{"compound": "HBr-induced splitting of WO₂(OH)-OWO₂OH (WO₃ model cluster) at its W–O bond under aqueous conditions", "system": "reactants plus 3 explicit H2O, preformed etchant complex conc. 1 M, incoming group attaches to the metal first", "method": "ωB97M-V/C-PCM//B3LYP-D4", "remark": "this method missed its lab check; the metal has fewer neighbors than in many solids, so may react far more easily than its film; the metal may hold too few waters; ωB97M-V's barriers on metals are below measured ones; forms with a further bridge, which can be much lower, were left out", "ΔG‡(25 °C, largest rise from reactants or any earlier minimum) [kJ/mol]": 44.6, "log10(k_Eyring/s⁻¹) per bond at 25 °C with 1 mol/L pre-associated etchant": 5.0}
{"compound": "the aqueous cleavage of the Si-Si bond of SiH2(OH)-Si(SiH3)(GeH3)2 (a cluster model of SiGe) by HF", "system": "3 further explicit waters, etchant at 1 mol/L, associative path", "method": "PBE0-D3(BJ)/SMD//B3LYP-D4", "remark": "this method missed its lab check", "Gibbs free energy of the reactant complex relative to the separated reactants at 25 °C [kJ/mol]": 16.1, "relative Gibbs free energy of TS1 (Si-F bond forming and 2 H transfers, 25 °C, separated reactants set to zero) [kJ/mol]": 56.2, "Gibbs free energy of the first intermediate (adduct) relative to the separated reactants at 25 °C [kJ/mol]": 47.7, "Gibbs free energy ΔG at 25 °C of the second transition state, in which the Si–Si bond breaks, referenced to infinitely separated reactants [kJ/mol]": 66.6, "ΔG(separated reactants → Int2) at 25 °C, with the bond cleaved and a new substituent on the central atom [kJ/mol]": 47.8, "product-complex free energy at 25 °C, referenced to the free reactants [kJ/mol]": -64.6}
{"compound": "cubic Al", "space_group": "Fm-3m", "system": "substitutional Y dopant (Y_Al)", "method": "PBEsol + defect scattering theory", "residual resistivity increase per at.% of defects, dilute limit [μΩ cm per at.%]": 4.56}
{"compound": "amorphous Ga-Zn-O with Ga:Zn = 1:1", "system": "Ga atom (neighbours O at 1.84, 1.85 and 1.87 Å; nearest metal Zn at 2.58 Å; 1.48 Å from the defect) with the most spin in its sphere at an O vacancy (charge +1; the missing O was bonded to 2 Ga and 1 Zn; nearest metals Ga at 1.5 Å, Ga at 2.0 Å, Zn at 2.1 Å, Ga at 3.3 Å and Ga at 3.4 Å)", "method": "HSE06 on r2SCAN geometries", "remark": "not checked against measurements; a learned potential made the glass; this method's Ga and In couplings were 30 to 70% too small in two measured radicals; the isotropic part lacks core polarization; this form is never the stable one in HSE06", "A_iso(⁶⁹Ga) [MHz]": 1458, "smallest-magnitude principal component of the ⁶⁹Ga HFC tensor [MHz]": 1377, "⁶⁹Ga HFC tensor principal value of intermediate magnitude [MHz]": 1381, "⁶⁹Ga hyperfine principal value (largest in magnitude) [MHz]": 1617}
{"compound": "monoclinic HfO₂", "space_group": "P2₁/c", "system": "H in an interstitial position adjacent to substitutional F on the O site (Hᵢ–F_O), charge 0, on the O site with 3 Hf at 2.04 to 2.14 Å, atom: F with 3 Hf at 2.15 to 2.28 Å and 5 O at 2.52 to 2.64 Å, part of the defect", "method": "r2SCAN", "F Bader charge q (ground state) [e]": -0.79}
{"compound": "clean Mo(110) vs. amorphous Ta₂O₅ with 4.7 OH/nm²", "system": "initial uptake of MoO2Br2 with no inhibitor, at 10 Pa precursor", "method": "transition-state theory on optB88-vdW//r2SCAN+rVV10 (no better than guessing on published processes)", "remark": "r2SCAN+rVV10 missed its lab check on sticking probabilities; first steps on ideal surfaces, not a film's selectivity; one patch of a glass that a learned potential made; the slab has a lower form; this approach missed its lab check on selectivity; uptake on Mo(110) may be too high", "log10 uptake rate on Mo(110) minus log10 uptake rate on Ta₂O₅ at 250 °C": 0.0, "log10 uptake rate on Mo(110) minus log10 uptake rate on Ta₂O₅ at 400 °C": 0.0, "log10 uptake rate on Mo(110) minus log10 uptake rate on Ta₂O₅ at 550 °C": 0.2}
{"compound": "the aqueous cleavage of the Sn-O bond of Sn(OH)2F-OSn(OH)3 (a cluster model of SnO2) by HF with H3O⁺", "system": "3 further explicit waters, etchant at 1 mol/L, its parts already together, a path on which the metal first binds the new group", "method": "PBE0-D3(BJ)/SMD//B3LYP-D4", "remark": "this method missed its lab check; includes the metal's uptake of water; the metal may hold too few waters; forms with a further bridge, which can be much lower, were left out", "Gibbs free energy of the reactant complex relative to the separated reactants at 25 °C [kJ/mol]": -86.5, "Gibbs free energy of the first intermediate (bond intact, new non-water ligand on the metal) relative to the separated reactants at 25 °C [kJ/mol]": -137.6, "ΔG(IM2) relative to isolated reactants (bond unbroken, new metal-bound group other than H₂O, T = 25 °C) [kJ/mol]": -80.6, "Gibbs free energy of TS3 (Sn-O bond cleavage) relative to the separated reactants at 25 °C [kJ/mol]": -77.0, "product-complex free energy at 25 °C, referenced to the free reactants [kJ/mol]": -117.2}
{"compound": "amorphous HfO₂/amorphous In₃GaZn₂O₈ heterostructure", "system": "In atom (bonded to 5 O at 2.06 to 2.16 Å; 2.6 Å from the defect's centre; 3.2 Å into the amorphous In3GaZn2O8 from the interface) at N on O's site with added H (charge +2; 1.6 Å into the amorphous In3GaZn2O8 from the interface) in a stack", "method": "HSE06 ΔSCF", "remark": "atoms' shifts narrowly missed their lab check; one small model of the interface; includes a wider rearrangement of the stack; a lower structure may be missing", "defect-induced shift in the In 3d binding energy of the same atom [eV]": 0.57}
{"compound": "scission of SiOH* into OH* and Si* on an Si-terminated Mo₃Si(110) surface", "method": "rev-vdW-DF2", "dTS(O-Si), breaking bond [Å]": 1.77, "modulus of the imaginary harmonic frequency of the transition structure on a rigid slab [1/cm]": 119, "transition-state net Bader charge of the adsorbate [e]": -0.24, "ZPE correction to the forward barrier [eV]": -0.02}
{"compound": "zinc at the Σ9 (221)[1-10] symmetric tilt grain boundary in fcc copper", "system": "1 solute atom per 0.77 nm²", "method": "r2SCAN", "remark": "only its sign was checked against measurements", "free-surface minus interface segregation energy per solute atom (Rice-Wang, negative = embrittling), with the most stable site on either fracture surface [eV]": -0.23, "ΔW_sep per unit area with the solute on its preferred fracture surface, at the most stable site [J m⁻²]": -0.05}
{"compound": "amorphous InGaZnO4", "system": "Ga atom (neighbours O at 1.81, 1.84, 1.85 and 1.90 Å; nearest metal Zn at 3.05 Å; 3.14 Å from the defect) at interstitial H (charge 0; as H on metal; nearest metals Zn at 1.7 Å, In at 2.2 Å, Ga at 2.7 Å, Ga at 3.1 Å and Ga at 3.2 Å)", "method": "HSE06 on r2SCAN geometries", "remark": "a learned potential made the glass; the structure isn't a minimum in HSE06; this method's Ga and In couplings were 30 to 70% too small in two measured radicals; the isotropic part lacks core polarization; this form is never the stable one in HSE06", "A_iso(⁶⁹Ga) [MHz]": -31.1, "smallest-magnitude principal component of the ⁶⁹Ga HFC tensor [MHz]": -30.0, "⁶⁹Ga HFC tensor principal value of intermediate magnitude [MHz]": -31.4, "⁶⁹Ga hyperfine principal value (largest in magnitude) [MHz]": -31.9}
{"compound": "CH₃C(CH₃)NCCH₃ on Si-terminated CoSi₂(111)", "method": "rev-vdW-DF2", "remark": "this method missed its lab check", "formation energy E_f with respect to gaseous CH₄, NH₃ and H₂ [eV]": 4.17}
{"compound": "gaseous CFCl2⁺", "system": "singlet, cation of: dichlorofluoromethyl radical", "method": "ωB97X-D3(BJ)", "zero-point energy [eV]": 0.290}
{"compound": "SiO2 on Si(001) under 1.5% biaxial tension", "system": "Si atom (bonded to 3 Si at 2.31 to 2.40 Å; 0.0 Å from the defect's centre; 0.7 Å into the Si from the interface) at a Si dangling bond (backed by three Si, a centre of the Pb family) (charge -1; 0.7 Å into the Si from the interface) in a stack", "method": "HSE06 ΔSCF", "remark": "atoms' shifts narrowly missed their lab check; one small model of the interface; the frozen core made Si's shifts 12% too large in test molecules", "defect-induced shift in the Si 2p binding energy of the same atom [eV]": -1.57}
{"compound": "hexagonal Co", "space_group": "P6₃/mmc", "system": "carbon atoms inserted at random interstitial positions, 12.0 defects per 100 lattice sites, initialized ferromagnetically", "method": "PBEsol", "g(EF), electronic density of states per atom at the Fermi level [states/(eV atom)]": 0.92}
{"compound": "acid hydrolysis of the Si–O bond in the SiO₂ cluster model Si(OH)F₂-OSiH₃ by aqueous H₃O⁺", "system": "3 additional explicit water molecules, 1 M etchant, associative mechanism", "method": "ωB97M-V/C-PCM//B3LYP-D4", "remark": "this method missed its lab check; in ωB97M-V/SMD it lies below a neighboring minimum, so is no barrier from that side; probably too high, as the hydronium must stay beside the bond", "free energy of the third activated complex (H transfer) relative to the sum of the individual reactant free energies at 25 °C [kJ/mol]": 77.2}
{"compound": "divacancy on the selenium sublattice within a single atomic plane of free-standing puckered SnSe (monolayer)", "method": "r2SCAN+rVV10", "stable defect charge q (EF = midgap) [e]": 0.00}
{"compound": "amorphous In-Ga-Zn oxide (In:Ga:Zn = 3:1:1)", "system": "O atom (bonded to 2 In, 1 Ga and 1 Zn; 3.87 Å from the defect) at interstitial H (charge -1; as a hydroxyl; nearest metals Zn at 2.3 Å, Zn at 2.4 Å, Ga at 2.5 Å, Ga at 2.6 Å and In at 2.6 Å)", "method": "r2SCAN", "remark": "not checked against measurements; a learned potential made the glass; it may ionize in a larger cell; metals trap two of the electrons, and in HSE06 such forms are almost never as stable as charge +1; without the cell's charged background, about 0.2 eV higher per unit of positive charge; with the core hole its sign may differ", "initial-state contribution to the O 1s binding energy shift from the average over O atoms in the defect-free film [eV]": 0.81, "O 1s binding energy shift in the initial-state approximation, relative to the same atom without the defect [eV]": -0.10}
{"compound": "the aqueous cleavage of the Si-Ge bond of SiH2(OH)-GeH3 (a cluster model of SiGe) by HF", "system": "3 further explicit waters, etchant at 1 mol/L, associative path", "method": "ωB97M-V/SMD//B3LYP-D4", "remark": "this method missed its lab check; ωB97M-V's barriers for Ge and SiGe are far above those from measured etch rates", "ΔG‡(25 °C, largest rise from reactants or any earlier minimum) [kJ/mol]": 59.9, "log10 k (Eyring, per bond, k in s⁻¹, 25 °C, 1 M etchant)": 2.3, "log10 of the bimolecular Eyring rate constant per bond (L mol⁻¹ s⁻¹, 25 °C, dilute limit)": 2.3}
{"compound": "H₂O on the 2×1 reconstructed Si(100) surface terminated by one H per dimer atom", "system": "intact molecule, surface coverage 0.85 nm^-2", "method": "r2SCAN+rVV10", "Q_Bader(adsorbate), net [e]": -0.02, "vacuum level shift upon adsorption [eV]": -0.08}
{"compound": "AlN", "space_group": "P63mc", "system": "ordered alloy with P on 1 of 8 N sites, wurtzite structure, neutral Al8N7P cell of symmetry P3m1, in tension along [0001], other stresses relaxed", "method": "r2SCAN", "remark": "not checked against measurements; earlier instabilities weren't tested", "tensile σ_ideal (first true-stress peak) [GPa]": 30.0, "ε_eng at peak tensile stress [%]": 11.9, "relative change in theoretical tensile strength σth vs. the pure host [%]": -29.7}
{"compound": "Zr substituting for Hf at the 180° domain wall on (010) in ferroelectric orthorhombic (Pca2_1) Hf₀.₅Zr₀.₅O₂", "system": "with the tetragonal pattern reversed and the polar layers in register, which is locally Pbca, cations ordered in planes that alternate along c, at +1% biaxial strain across the polar axis, charge 0, defect at (0, 0, 0) of the non-polar parent's cell, one defect per 53 Å² of wall, wall moving with oxygen crossing the cation plane", "method": "HSE06 on r2SCAN+rVV10 geometries", "remark": "not checked against measurements", "Eb (wall step through the defect, easier direction) [eV]": 0.895, "activation energy for the domain wall to step through the defect (harder direction) [eV]": 0.900, "overall migration barrier of the domain wall past the defect in the easier direction [eV]": 0.900, "overall barrier to wall passage through the defect, higher-barrier direction [eV]": 0.901, "domain-wall propagation barrier in the absence of the defect, at equal wall area [eV]": 0.897}
{"compound": "interstitial H in amorphous In-Ga-Zn oxide (In:Ga:Zn = 1:1:2)", "system": "mean over O sites bonded to 2 Ga + 1 Zn", "method": "r2SCAN", "remark": "a learned potential made the glass; not checked against measurements", "relative site energy versus the average O site (q = +1) [eV]": 0.13}
{"compound": "single F atom inserted into amorphous Ti₄₂Si₈N₅₀", "system": "ensemble average over cells, no zero-point contribution", "method": "RPBE on rescaled r2SCAN geometries", "remark": "not checked against measurements; a most stable site has a host atom moved to another place, and a lower one may have been missed; for H in metallic glasses such barriers are mostly above the measured ones; a learned potential made the glass", "activation energy for diffusion [eV]": 2.50}
{"compound": "cubic InP", "space_group": "F-43m", "system": "uniaxial strain εzz, z ⊥ (111), εxx = εyy = εxy = 0", "method": "r2SCAN", "interatomic distance of the most elongated In-P neighbor pair at 15% strain in tension [Å]": 2.920, "interatomic distance of the most elongated In-P neighbor pair at 18% strain in tension [Å]": 3.050}
{"compound": "OH⁻-mediated Ge–Si bond scission in the SiGe model cluster GeHF₂-SiH₃ in water", "system": "3 additional explicit water molecules, 1 M etchant, associative mechanism", "method": "ωB97M-V/C-PCM//B3LYP-D4", "remark": "this method missed its lab check; no saddle was found, so a constrained structure stands in for it; in ωB97M-V/SMD it lies below a neighboring minimum, so is no barrier from that side", "Gibbs energy of activation Δ‡G for TS1 measured from the isolated reactants (formation of the Ge-O bond, 25 °C) [kJ/mol]": 34.4}
{"compound": "monoclinic ZrHfO₄", "space_group": "Pc", "system": "substitutional Pt on the Hf site (Pt_Hf), overall spin moment 1 μB when the defect charge is -3, 0 μB when it is -4", "method": "HISS", "remark": "it has rearranged away from the named sites; one charge is never the lowest (negative U); this method missed its lab check", "(3-/4-) transition level above the valence band [eV]": 4.55, "(3-/4-) transition level below the conduction band [eV]": 1.94}
{"compound": "N in place of one Ti atom 0.2 Å below the TiN(100) surface", "system": "N relaxes off the site", "method": "RPBE on rescaled rev-vdW-DF2 geometries", "remark": "the same calculation in rev-vdW-DF2 missed its lab check on pure metals; metastable, as the impurity lies over 1 eV lower away from the site", "substitution energy of N for Ti (N referenced to gas-phase NH₃ minus 3/2 H₂, Ti to solid Ti) [eV]": 6.68}
{"compound": "SiH(NMe2)3 adsorbed on bare Ir(111)", "system": "intact molecule, surface coverage 0.98 nm^-2", "method": "r2SCAN+rVV10", "remark": "this method missed its lab check; at best metastable, as a reacted form is lower in r2SCAN+rVV10", "E_slab+ads − E_slab − E_ads,free [eV]": -1.92}
{"compound": "single Ru atom on freestanding GaSe monolayer with one Se vacancy in the top Se layer", "method": "HSE06+rVV10 on r2SCAN+rVV10 geometries", "remark": "the same calculation in r2SCAN+rVV10 missed its lab check; the highest hop lies on one face, not in the crossing", "ETS (through-sheet penetration, free atom = 0) [eV]": -1.60, "transition-state energy for passing through the sheet, relative to an adatom on the pristine sheet [eV]": -0.37}
{"compound": "one Ir atom on free-standing monolayer 1T-SnS2 with one S vacancy in the upper face", "method": "HSE06+rVV10 on r2SCAN+rVV10 geometries", "remark": "not checked against measurements; from below, a trap on the path costs more to leave", "Eb(top→bottom) through the sheet, referenced to the landing site [eV]": 1.75, "Eb(bottom→top) through the sheet, referenced to the landing site [eV]": 1.98}
{"compound": "Zn/Hf co-substituted wurtzite GaN with cation-site fractions of 4.17% Zn and 4.17% Hf", "system": "stress-free, single Ga₄₄Zn₂Hf₂N₄₈ special quasirandom structure, lowest-barrier path found without constraints for polarization reversal in 48 formula units", "method": "r2SCAN+rVV10", "remark": "not checked against measurements", "polarization switching barrier [meV per formula unit]": 116.6}